Pt(111)/w-Al0.67Sc0.33N(0001)/Pt(111) capacitor in short circuit, 8 cation planes thick, ordered alloy with zigzag chains of the rarer cation, fcc Pt strained to fit the film, abrupt single-domain model, with Mo in place of the metal of the electrode's first plane at its top interface, polarized away from the top interface by PBEsol on r²SCAN+rVV10 geometries (remark: not checked against measurements; an electrode reconstructed) -> out-of-plane electric field in the film (negative if it opposes the polarization) 7.8 MV/cm